Simulation summary

[GFN1-xTB (tight binding)] GeSi10C [P3m1], -2% biaxial strain in the (0001) plane: lowest optical-branch frequency at the BZ center (negative for an imaginary mode) = 48.65 1/cm